Computed values

dissociation of adsorbed CH3CH2OH into adsorbed CH2CH2OH and H on O-precovered Mo(110) (10.7 O atoms per nm²), slab cell with a surface area of 1.12 nm² by harmonic transition-state theory on r2SCAN+rVV10//rev-vdW-DF2 (remark: the same calculation in rev-vdW-DF2 missed its lab check on clean surfaces' barriers; the layer has a lower arrangement that the search missed; the layer rearranges into a higher form than its reference, and a lower one may exist; any barrier to entering the layer is left out) => log10(reaction probability per collision from the gas) at 300 °C, site blocking by the layer ignored -1.9
the reaction H2O* → OH* + H* on Rh(211) precovered with 2.8 CH2CHCH2 per nm², 1.07 nm² cell by harmonic transition-state theory on optB88-vdW//rev-vdW-DF2 (remark: the same calculation in rev-vdW-DF2 missed its lab check on clean surfaces' barriers; any barrier to entering the layer is left out) => log10(reaction probability per collision from the gas) at 300 °C, site blocking by the layer ignored -4.0